| compound | space group | system | theory | result |
|---|---|---|---|---|
| CoMn2Ge | No. 216 | Rh substitutional on Ge, substitution level 1/8 | DFT (r2SCAN) | electronic density of states near the Fermi level (within about 0.4 eV) 0.470 states/eV per atom; electron spin polarization in an energy window around EF -3.47 %; M_tot per cell 67.14 Bohr magnetons; maximum spin magnetic moment on a single atom 3.674 Bohr magnetons |
| ZnAu3Y3Mg2 | No. 8 | - | DFT (LDA) | electronic density of states near the Fermi level (within about 0.4 eV) 0.731 states/eV per atom |
| Rh3Hf2Y | No. 123 | neutral missing Y atom, 24 atoms/cell | HISS | electronic density of states near the Fermi level (within about 0.4 eV) 0.442 states/eV per atom |
| PdSn6Bi2 | P31m | - | hybrid DFT (HSE06) | electronic density of states near the Fermi level (within about 0.4 eV) 0.384 states/eV per atom |
| VHfS2Se2 | - | freestanding sheet | DFT (r2SCAN) | electronic density of states near the Fermi level (within about 0.4 eV) 0.361 states/eV per atom; electron spin polarization in an energy window around EF 75.43 %; maximum spin magnetic moment on a single atom 1.348 Bohr magnetons |
| Y5Ge6 | No. 65 | Ga substitutional on Ge (9-fold site), 16.7% Ga doping | mBEEF | electronic density of states near the Fermi level (within about 0.4 eV) 0.494 states/eV per atom |
| Pd5Ag4 | I4/mmm | - | DFT (r2SCAN) | electronic density of states near the Fermi level (within about 0.4 eV) 0.607 states/eV per atom |
| MoNb2HfB4 | No. 12 | - | TASK | electronic density of states near the Fermi level (within about 0.4 eV) 0.229 states/eV per atom |